Simulation summary

Task: estimate the MACE-MPA-0 (machine-learned potential) result for CdZn5S6 (P3m1, #156) ((0001) plane strained biaxially by +3%).
Answer: energy difference ΔE with respect to the unstrained lattice 14.27 meV/atom and mean in-plane stress (negative in compression) 3.417 GPa